Nb2MnRu (P4/mmm)
functional: DFT-r2SCAN
mean Bader charge on niobium atoms: 0.92 e
mean Bader charge on manganese atoms: -0.63 e
mean Bader charge on ruthenium atoms: -1.21 e